Compound, Symmetry, Case, Method, Remark, Result
ordered Hf0.5Zr0.5MoSi, #31, -, r²SCAN+SOC, doubtful: it includes the strain energy of another functional's geometry, "E_mix (ref. HfMoSi and ZrMoSi, both Pnma) 1.184 meV atom⁻¹"
SrLa7 (010), #71, 11.4 Å film, HSE, -, electron work function 2.90 eV
Ta6Co7 mu phase (10-11), -, 8.2 Å film, HSE, -, calculated VBM–CBM gap 0.00 eV
SrZn2, P6/mmm, "(11-20) surface, 11.1 Å film", r²SCAN, -, average DOS within approximately ±0.2 eV of the Fermi level 0.693 states/eV per atom
IrWO5, #38, "neutral O monovacancy (next to 1 Ir and 1 W), 28-atom cell, from the pure elements", GGA-PBEsol, -, energy of formation 3.58 eV
MoNiP, #62, "Cr on the Mo site, 1 in 8", r²SCAN-L, -, average DOS within approximately ±0.4 eV of the Fermi level 0.717 states/eV per atom; spin polarisation in the vicinity of the Fermi level 4.33 %; total spin moment per cell 3.635 μ_B; largest local spin magnetic moment μ_spin 2.737 μ_B
Cu3ScIn2O6, #12, -, HSE, -, ΔEf -1.64 eV/atom
CaPbMo2O8, I-4, -, mBEEF, -, "directionally averaged hole effective mass (harmonic mean) 2.139 m₀; E_mix (ref. CaMoO4 and PbMoO4, both I41/a) 8.496 meV atom⁻¹"
Ru2RhPt (110), #99, 7.6 Å film, GGA-PBEsol, -, surface energy per unit area 2.97 J/m²
ScCu3Ga2 (10-10), #194, 7.2 Å film, SOGGA, -, average DOS within approximately ±0.2 eV of the Fermi level 0.511 states/eV per atom
Hf2Ta3Nb2C7, #107, "N on the C site (site 6 of 7), 14.3% N", GGA-PBEsol, -, average DOS within approximately ±0.4 eV of the Fermi level 0.304 states/eV per atom
Cu2PSe4 (101), #121, 9.7 Å film, HSE, -, average DOS within approximately ±0.2 eV of the Fermi level 0.571 states/eV per atom